Computed values

C at the Σ5 (310)[001] symmetric tilt grain boundary in bcc Ta, one solute atom per 1.04 nm² by RPBE (remark: the same calculation in r2SCAN missed its lab check) → impurity segregation energy at the preferred site with respect to an interstitial position in bulk Ta (negative = exothermic) -0.80 eV